First-principles data

Calculations on Ca4Ru6O19 in I23 with DFT-r2SCAN yield an average on-site force constant of Ca of 81 N/m, an average on-site force constant of Ru of 520 N/m and an average on-site force constant of O of 203 N/m.
With r2SCAN+U, we obtain for Ni5O8 (nickel oxide) in R-3m an average on-site force constant of Ni of 444 N/m and an average on-site force constant of O of 257 N/m.
With DFT-r2SCAN, we obtain for NaHF2 in Pnnm an average on-site force constant of Na of 64 N/m, an average on-site force constant of H of 105 N/m and an average on-site force constant of F of 136 N/m.
Calculations on CaNbF7 in P21/m with DFT-r2SCAN yield an average on-site force constant of Ca of 84 N/m, an average on-site force constant of Nb of 699 N/m and an average on-site force constant of F of 147 N/m.